{"compound": "anatase TiO2 with 2 Sc for Ti and 1 W for Ti in 16 formula units", "system": "lowest arrangement found, stress-free, space group C2, the ideal anatase cell's axes a ≤ b", "method": "GGA-PBEsol", "remark": "the same calculation in r2SCAN+rVV10 missed its lab check; functionals give different space groups", "soft-mode wavenumber along a [cm^-1]": 38, "soft-mode frequency along the b axis [cm^-1]": 38, "soft-mode frequency along the c axis [cm^-1]": 328, "soft-mode share of the a-axis lattice permittivity": 0.28, "fraction of the b-axis ionic permittivity due to the soft mode": 0.28, "c-axis soft-mode contribution normalized to the c-axis ionic dielectric constant": 0.51}
{"compound": "rutile TiO2 supercell (8 formula units) containing 2 interstitial H plus 1 Pb substituting for Ti", "system": "lowest arrangement found, stress-free, space group Cm, the ideal rutile cell's axes a ≤ b", "method": "GGA-PBEsol", "remark": "the same calculation in r2SCAN+rVV10 missed its lab check; undoped rutile TiO2 comes out much too soft", "soft-mode wavenumber along a [cm^-1]": 50, "soft-mode frequency along the b axis [cm^-1]": 221, "soft-mode frequency along the c axis [cm^-1]": 154, "soft-mode share of the a-axis lattice permittivity": 0.11, "fraction of the b-axis ionic permittivity due to the soft mode": 0.40, "c-axis soft-mode contribution normalized to the c-axis ionic dielectric constant": 0.12}
{"compound": "rutile TiO2", "system": "(001) film clamped to the lattice of WO2, space group I-4, the ideal rutile cell's axes a ≤ b", "method": "GGA-PBEsol", "remark": "the same calculation in r2SCAN+rVV10 missed its lab check; r2SCAN+rVV10 missed a lab check of how strain shifts anatase's soft mode; undoped rutile TiO2 comes out much too soft", "soft-mode wavenumber along a [cm^-1]": 145, "soft-mode frequency along the b axis [cm^-1]": 145, "soft-mode frequency along the c axis [cm^-1]": 207, "soft-mode share of the a-axis lattice permittivity": 0.41, "fraction of the b-axis ionic permittivity due to the soft mode": 0.41, "c-axis soft-mode contribution normalized to the c-axis ionic dielectric constant": 0.28}
{"compound": "perovskite-type SrTiO3", "system": "(001) film at -2% biaxial strain, space group I4cm, pseudocubic axes a ≤ b", "method": "GGA-PBEsol", "remark": "the same calculation in r2SCAN+rVV10 missed its lab check; the cell is polar, so this may be a frozen ferroelectric's response; r2SCAN+rVV10 missed a lab check of how strain shifts anatase's soft mode; omits the quantum motion that keeps real SrTiO3 non-polar", "soft-mode wavenumber along a [cm^-1]": 89, "soft-mode frequency along the b axis [cm^-1]": 89, "soft-mode frequency along the c axis [cm^-1]": 141, "soft-mode share of the a-axis lattice permittivity": 0.12, "fraction of the b-axis ionic permittivity due to the soft mode": 0.12, "c-axis soft-mode contribution normalized to the c-axis ionic dielectric constant": 0.34}
{"compound": "perovskite SrTiO3 with 1 Mg for Sr in 4 formula units", "system": "stress-free, space group Pm, pseudocubic axes a ≤ b ≤ c", "method": "DFT-LDA", "remark": "the same calculation in r2SCAN+rVV10 missed its lab check; the cell is polar, so this may be a frozen ferroelectric's response; omits the quantum motion that keeps real SrTiO3 non-polar", "soft-mode wavenumber along a [cm^-1]": 104, "soft-mode frequency along the b axis [cm^-1]": 100, "soft-mode frequency along the c axis [cm^-1]": 169, "soft-mode share of the a-axis lattice permittivity": 0.17, "fraction of the b-axis ionic permittivity due to the soft mode": 0.27, "c-axis soft-mode contribution normalized to the c-axis ionic dielectric constant": 0.11}
{"compound": "a (001) superlattice of rutile TiO2 and SiO2", "system": "5 and 1 cation planes in turn, stress-free, space group C2/m, the ideal rutile cell's axes a ≤ b", "method": "DFT-LDA", "remark": "the same calculation in r2SCAN+rVV10 missed its lab check; undoped rutile TiO2 comes out much too soft", "soft-mode wavenumber along a [cm^-1]": 99, "soft-mode frequency along the b axis [cm^-1]": 99, "soft-mode frequency along the c axis [cm^-1]": 129, "soft-mode share of the a-axis lattice permittivity": 0.13, "fraction of the b-axis ionic permittivity due to the soft mode": 0.13, "c-axis soft-mode contribution normalized to the c-axis ionic dielectric constant": 0.52}
{"compound": "perovskite SrTiO3:Ba (3 Ba_Sr per 4 f.u.)", "system": "lowest arrangement found, (001) film clamped to the lattice of SrMoO3, space group Pm, pseudocubic axes a ≤ b", "method": "GGA-PBEsol", "remark": "the same calculation in r2SCAN+rVV10 missed its lab check; for one orientation of the dopants; the cell is polar, so this may be a frozen ferroelectric's response; r2SCAN+rVV10 missed a lab check of how strain shifts anatase's soft mode; omits the quantum motion that keeps real SrTiO3 non-polar", "soft-mode wavenumber along a [cm^-1]": 124, "soft-mode frequency along the b axis [cm^-1]": 124, "soft-mode frequency along the c axis [cm^-1]": 157, "soft-mode share of the a-axis lattice permittivity": 0.10, "fraction of the b-axis ionic permittivity due to the soft mode": 0.10, "c-axis soft-mode contribution normalized to the c-axis ionic dielectric constant": 0.25}
{"compound": "perovskite SrTiO3 with 1 Ba for Sr in 4 formula units", "system": "(001) film at +2% biaxial strain, space group Pm, pseudocubic axes a ≤ b", "method": "GGA-PBEsol", "remark": "the same calculation in r2SCAN+rVV10 missed its lab check; functionals give different space groups; for one orientation of the dopants; the cell is polar, so this may be a frozen ferroelectric's response; r2SCAN+rVV10 missed a lab check of how strain shifts anatase's soft mode; omits the quantum motion that keeps real SrTiO3 non-polar", "soft-mode wavenumber along a [cm^-1]": 109, "soft-mode frequency along the b axis [cm^-1]": 71, "soft-mode frequency along the c axis [cm^-1]": 123, "soft-mode share of the a-axis lattice permittivity": 0.15, "fraction of the b-axis ionic permittivity due to the soft mode": 0.12, "c-axis soft-mode contribution normalized to the c-axis ionic dielectric constant": 0.25}
{"compound": "RP-type layered perovskite Sr4Ti3O10", "system": "(001) film at +2% biaxial strain, space group Aea2, the ideal Ruddlesden-Popper cell's axes a ≤ b", "method": "GGA-PBEsol", "remark": "the same calculation in r2SCAN+rVV10 missed its lab check; the cell is polar, so this may be a frozen ferroelectric's response; r2SCAN+rVV10 missed a lab check of how strain shifts anatase's soft mode", "soft-mode wavenumber along a [cm^-1]": 124, "soft-mode frequency along the b axis [cm^-1]": 124, "soft-mode frequency along the c axis [cm^-1]": 173, "soft-mode share of the a-axis lattice permittivity": 0.30, "fraction of the b-axis ionic permittivity due to the soft mode": 0.30, "c-axis soft-mode contribution normalized to the c-axis ionic dielectric constant": 0.27}
{"compound": "anatase modification of TiO2", "system": "(001) film at -2% biaxial strain, space group I41/amd, the ideal anatase cell's axes a ≤ b", "method": "DFT-LDA", "remark": "the same calculation in r2SCAN+rVV10 missed its lab check; r2SCAN+rVV10 missed a lab check of how strain shifts anatase's soft mode", "soft-mode wavenumber along a [cm^-1]": 261, "soft-mode frequency along the b axis [cm^-1]": 261, "soft-mode frequency along the c axis [cm^-1]": 342, "soft-mode share of the a-axis lattice permittivity": 0.59, "fraction of the b-axis ionic permittivity due to the soft mode": 0.59, "c-axis soft-mode contribution normalized to the c-axis ionic dielectric constant": 1}
{"compound": "perovskite SrHfO3 with 1 Ga for Hf and 1 Ta for Hf in 8 formula units", "system": "lowest arrangement found, stress-free, space group P-1, pseudocubic axes a ≤ b ≤ c", "method": "DFT-LDA", "remark": "the same calculation in r2SCAN+rVV10 missed its lab check", "soft-mode wavenumber along a [cm^-1]": 196, "soft-mode frequency along the b axis [cm^-1]": 250, "soft-mode frequency along the c axis [cm^-1]": 188, "soft-mode share of the a-axis lattice permittivity": 0.15, "fraction of the b-axis ionic permittivity due to the soft mode": 0.12, "c-axis soft-mode contribution normalized to the c-axis ionic dielectric constant": 0.13}
{"compound": "perovskite SrTiO3:In,Ta (1 In_Ti + 1 Ta_Ti per 8 f.u.)", "system": "lowest arrangement found, stress-free, space group P1, pseudocubic axes a ≤ b ≤ c", "method": "GGA-PBEsol", "remark": "the same calculation in r2SCAN+rVV10 missed its lab check; functionals give different space groups; the cell is polar, so this may be a frozen ferroelectric's response; omits the quantum motion that keeps real SrTiO3 non-polar", "soft-mode wavenumber along a [cm^-1]": 36, "soft-mode frequency along the b axis [cm^-1]": 36, "soft-mode frequency along the c axis [cm^-1]": 139, "soft-mode share of the a-axis lattice permittivity": 0.21, "fraction of the b-axis ionic permittivity due to the soft mode": 0.19, "c-axis soft-mode contribution normalized to the c-axis ionic dielectric constant": 0.12}
{"compound": "perovskite-type BaZrO3", "system": "(110) film at 0% biaxial strain, space group P-1, pseudocubic axes a ≤ b", "method": "GGA-PBEsol", "remark": "the same calculation in r2SCAN+rVV10 missed its lab check; its symmetry isn't settled; r2SCAN+rVV10 missed a lab check of how strain shifts anatase's soft mode", "soft-mode wavenumber along a [cm^-1]": 104, "soft-mode frequency along the b axis [cm^-1]": 112, "soft-mode frequency along the c axis [cm^-1]": 102, "soft-mode share of the a-axis lattice permittivity": 0.53, "fraction of the b-axis ionic permittivity due to the soft mode": 0.51, "c-axis soft-mode contribution normalized to the c-axis ionic dielectric constant": 0.54}
{"compound": "perovskite-type SrZrO3", "system": "(111) film at -2% biaxial strain, space group P21/c, pseudocubic axes a ≤ b ≤ c", "method": "GGA-PBEsol", "remark": "the same calculation in r2SCAN+rVV10 missed its lab check; r2SCAN+rVV10 missed a lab check of how strain shifts anatase's soft mode", "soft-mode wavenumber along a [cm^-1]": 120, "soft-mode frequency along the b axis [cm^-1]": 195, "soft-mode frequency along the c axis [cm^-1]": 195, "soft-mode share of the a-axis lattice permittivity": 0.19, "fraction of the b-axis ionic permittivity due to the soft mode": 0.19, "c-axis soft-mode contribution normalized to the c-axis ionic dielectric constant": 0.19}
{"compound": "Be-alloyed rock-salt MgO containing 4 Be in place of Mg per 16 formula units", "system": "one quasi-random cell, (111) film clamped to the lattice of TiN, space group P1, pseudocubic axes a ≤ b ≤ c", "method": "DFT-LDA", "remark": "the same calculation in r2SCAN+rVV10 missed its lab check; for one orientation of the dopants; r2SCAN+rVV10 missed a lab check of how strain shifts anatase's soft mode", "soft-mode wavenumber along a [cm^-1]": 379, "soft-mode frequency along the b axis [cm^-1]": 379, "soft-mode frequency along the c axis [cm^-1]": 387, "soft-mode share of the a-axis lattice permittivity": 0.13, "fraction of the b-axis ionic permittivity due to the soft mode": 0.07, "c-axis soft-mode contribution normalized to the c-axis ionic dielectric constant": 0.06}
{"compound": "Ruddlesden-Popper Sr5Ti4O13", "system": "(001) film at -0.5% biaxial strain, space group Ccce, the ideal Ruddlesden-Popper cell's axes a ≤ b", "method": "r2SCAN+rVV10", "remark": "this method missed its lab check; r2SCAN+rVV10 missed a lab check of how strain shifts anatase's soft mode", "soft-mode wavenumber along a [cm^-1]": 68, "soft-mode frequency along the b axis [cm^-1]": 68, "soft-mode frequency along the c axis [cm^-1]": 178, "soft-mode share of the a-axis lattice permittivity": 0.12, "fraction of the b-axis ionic permittivity due to the soft mode": 0.12, "c-axis soft-mode contribution normalized to the c-axis ionic dielectric constant": 0.16}
{"compound": "(001) TiO2/SnO2 SL (anatase)", "system": "2 and 2 cation planes in turn, stress-free, space group Pmma, the ideal anatase cell's axes a ≤ b", "method": "GGA-PBEsol", "remark": "the same calculation in r2SCAN+rVV10 missed its lab check", "soft-mode wavenumber along a [cm^-1]": 105, "soft-mode frequency along the b axis [cm^-1]": 36, "soft-mode frequency along the c axis [cm^-1]": 394, "soft-mode share of the a-axis lattice permittivity": 0.72, "fraction of the b-axis ionic permittivity due to the soft mode": 0.58, "c-axis soft-mode contribution normalized to the c-axis ionic dielectric constant": 0.86}
{"compound": "TiO2:Al (rutile, 2 Al_Ti + 1 V_O in 8 f.u.)", "system": "lowest arrangement found, (110) film at +1% biaxial strain, space group Cm, the ideal rutile cell's axes a ≤ b", "method": "DFT-LDA", "remark": "the same calculation in r2SCAN+rVV10 missed its lab check; the cell is polar, so this may be a frozen ferroelectric's response; r2SCAN+rVV10 missed a lab check of how strain shifts anatase's soft mode; undoped rutile TiO2 comes out much too soft", "soft-mode wavenumber along a [cm^-1]": 127, "soft-mode frequency along the b axis [cm^-1]": 127, "soft-mode frequency along the c axis [cm^-1]": 111, "soft-mode share of the a-axis lattice permittivity": 0.17, "fraction of the b-axis ionic permittivity due to the soft mode": 0.17, "c-axis soft-mode contribution normalized to the c-axis ionic dielectric constant": 0.70}
{"compound": "Al-doped SrHfO3 perovskite with 1 Al on Hf sites and 1 interstitial hydrogen per 8 f.u.", "system": "lowest arrangement found, stress-free, space group P1, pseudocubic axes a ≤ b ≤ c", "method": "DFT-LDA", "remark": "the same calculation in r2SCAN+rVV10 missed its lab check; the cell is polar, so this may be a frozen ferroelectric's response", "soft-mode wavenumber along a [cm^-1]": 59, "soft-mode frequency along the b axis [cm^-1]": 59, "soft-mode frequency along the c axis [cm^-1]": 59, "soft-mode share of the a-axis lattice permittivity": 0.10, "fraction of the b-axis ionic permittivity due to the soft mode": 0.18, "c-axis soft-mode contribution normalized to the c-axis ionic dielectric constant": 0.19}
{"compound": "Ruddlesden-Popper Sr4Ti3O10 supercell (2 f.u.) in which Sn replaces 1 of the Ti atoms", "system": "stress-free, space group C2/m, the ideal Ruddlesden-Popper cell's axes a ≤ b", "method": "DFT-LDA", "remark": "the same calculation in r2SCAN+rVV10 missed its lab check", "soft-mode wavenumber along a [cm^-1]": 128, "soft-mode frequency along the b axis [cm^-1]": 126, "soft-mode frequency along the c axis [cm^-1]": 145, "soft-mode share of the a-axis lattice permittivity": 0.49, "fraction of the b-axis ionic permittivity due to the soft mode": 0.47, "c-axis soft-mode contribution normalized to the c-axis ionic dielectric constant": 0.15}
{"compound": "rutile phase of TiO2", "system": "(100) film strained 25% of the way to the lattice of SnO2, space group Pnn2, the ideal rutile cell's axes", "method": "DFT-LDA", "remark": "the same calculation in r2SCAN+rVV10 missed its lab check; functionals disagree on how polar it is; the cell is polar, so this may be a frozen ferroelectric's response; r2SCAN+rVV10 missed a lab check of how strain shifts anatase's soft mode; undoped rutile TiO2 comes out much too soft", "soft-mode wavenumber along a [cm^-1]": 122, "soft-mode frequency along the b axis [cm^-1]": 99, "soft-mode frequency along the c axis [cm^-1]": 76, "soft-mode share of the a-axis lattice permittivity": 0.98, "fraction of the b-axis ionic permittivity due to the soft mode": 0.99, "c-axis soft-mode contribution normalized to the c-axis ionic dielectric constant": 1}
{"compound": "perovskite SrTiO3 with 1 Sc for Ti and 1 F for O in 8 formula units", "system": "lowest arrangement found, stress-free, space group Cm, pseudocubic axes a ≤ b ≤ c", "method": "r2SCAN+rVV10", "remark": "this method missed its lab check; the cell is polar, so this may be a frozen ferroelectric's response; omits the quantum motion that keeps real SrTiO3 non-polar", "soft-mode wavenumber along a [cm^-1]": 41, "soft-mode frequency along the b axis [cm^-1]": 41, "soft-mode frequency along the c axis [cm^-1]": 133, "soft-mode share of the a-axis lattice permittivity": 0.37, "fraction of the b-axis ionic permittivity due to the soft mode": 0.37, "c-axis soft-mode contribution normalized to the c-axis ionic dielectric constant": 0.25}
{"compound": "perovskite-type CaTiO3", "system": "(111) film at -2% biaxial strain, space group P21/c, pseudocubic axes a ≤ b ≤ c", "method": "GGA-PBEsol", "remark": "the same calculation in r2SCAN+rVV10 missed its lab check; r2SCAN+rVV10 missed a lab check of how strain shifts anatase's soft mode", "soft-mode wavenumber along a [cm^-1]": 91, "soft-mode frequency along the b axis [cm^-1]": 89, "soft-mode frequency along the c axis [cm^-1]": 89, "soft-mode share of the a-axis lattice permittivity": 0.26, "fraction of the b-axis ionic permittivity due to the soft mode": 0.44, "c-axis soft-mode contribution normalized to the c-axis ionic dielectric constant": 0.44}
{"compound": "TiO2:La (rutile, 2 La_Ti + 1 V_O in 16 f.u.)", "system": "lowest arrangement found, stress-free, space group P1, the ideal rutile cell's axes a ≤ b", "method": "GGA-PBEsol", "remark": "the same calculation in r2SCAN+rVV10 missed its lab check; the rutile cell is partly reconstructed; the rutile cell can't hold a distortion that may lower it; undoped rutile TiO2 comes out much too soft", "soft-mode wavenumber along a [cm^-1]": 44, "soft-mode frequency along the b axis [cm^-1]": 21, "soft-mode frequency along the c axis [cm^-1]": 79, "soft-mode share of the a-axis lattice permittivity": 0.19, "fraction of the b-axis ionic permittivity due to the soft mode": 0.16, "c-axis soft-mode contribution normalized to the c-axis ionic dielectric constant": 0.14}